Calculated properties

Task: estimate the DFT-r2SCAN result for monoclinic Cu2In2SSe3 [No. 5] (remark: doubtful: it includes the strain energy of another functional's geometry).
Answer: formation energy -0.6 eV per atom